Computed values

GGA-PBEsol predicts that SrCaCuO2F2 (space group Cmcm, orthorhombic) has a density of states within about 0.4 eV of the Fermi level of 0.111 states/eV per atom, a shear modulus (Hill average) of 52.26 GPa, a Young's modulus (Hill average) of 134.6 GPa, a Poisson's ratio (Hill average) of 0.288, a longitudinal speed of sound in a polycrystal of 6.107 km/s and a transverse speed of sound in a polycrystal of 3.333 km/s.